Calculated properties

Within r2SCAN+rVV10, OSc3Sn [Cmcm] is found to have a cell volume per atom of 17.7 Å^3/atom.
Ge2RuSc [Pbam] was studied in r2SCAN, where its cell volume per atom equals 16.3 Å^3/atom.
Within HSE06, KMg3NaO4 [Cm] is found to have a theoretical bandgap energy of 4.09 eV.
Within r2SCAN+rVV10, AgBaFS [P4/nmm] is found to have a formation enthalpy of -2.30 eV atom⁻¹.
Within r2SCAN, AsMo2Ni [C2/m] is found to have a ρ_calc of 9.67 g/cc, an energy relative to competing phases of 72 meV/atom, an energy of cohesion of 4.82 eV atom⁻¹ and a total density of states (TDOS) at EF of 0.57 per eV per atom.
B2CeNiRu2 [Cmmm] was studied in r2SCAN, where its bulk modulus K equals 214 GPa.
Within r2SCAN, against HSE06's band edges, a Cr atom occupying a Ga lattice site in BGa7N8 [Cm] is found to have a defect donor level below the conduction band edge of 1.51 eV, an acceptor level position above Ev of 3.03 eV and a depth of the deepest CTL from the closest band edge of 1.51 eV.
Within an optimally tuned hybrid (PBE-based), β-white P is found to have a theoretical optimally tuned hybrid-functional separation between the lowest direct gap and the fundamental gap of 0.03 eV, a SR exact-exchange weight from optimal tuning of 42.3 % and a Wannier function spread (tuning orbital) of 3.67 Å².
Within r2SCAN+rVV10, NaO8S2Y [C2/m] is found to have a ρ_calc of 3.11 g/cc, an energy relative to competing phases of 50 meV/atom and an energy of cohesion of 5.11 eV atom⁻¹. When NaO8S2Y (monoclinic, P21/m) is measured, the density is 3.311 g/cm³ (X-ray density, powder XRD).
Within G0W0 with the Bethe-Salpeter equation (from r2SCAN), ferroelectric orthorhombic HfO2 (remark: estimated for the indirect exciton, with the direct one at 6.08 eV) is found to have a theoretical optical gap E_opt from G_0W_0 plus the Bethe-Salpeter equation of 5.81 eV. In the lab, HfO2 (amorphous) shows a band gap of 5.7 eV (electron energy loss spectroscopy).
Within HSE06+D3, AlCuP2Se6 [R3] is found to have a cell volume per atom of 21.0 Å^3/atom.
Sb4Se3 [R-3m] was studied in r2SCAN+rVV10, where its ρ_calc equals 6.04 g/cc, its energy relative to competing phases equals 21 meV/atom, its energy of cohesion equals 2.94 eV atom⁻¹ and its total density of states (TDOS) at EF equals 0.02 per eV per atom.
Within r2SCAN, NbRh6Zr [P63/mmc] is found to have a cell volume per atom of 14.8 Å^3/atom.
CHfNZr [R3m] was studied in r2SCAN, where its elongation of the equilibrium morphology equals 1, its flatness of the Wulff construction equals 1, its proportion of the equilibrium particle surface occupied by the dominant facet type equals 100 %, its mean surface energy of the equilibrium morphology equals 1.674 J m⁻², its formation energy ΔEf for a 5 nm crystallite equals -1.352 eV atom⁻¹ and its Wadell sphericity of the Wulff polyhedron equals 0.81.
The (11-21) surface of SrPdTeO6 [P312] was studied in r2SCAN, where its surface energy per unit area equals 1.28 J m⁻².
Within HSE06, SiAs4Se8 [P-1] is found to have a theoretical bandgap energy of 1.74 eV.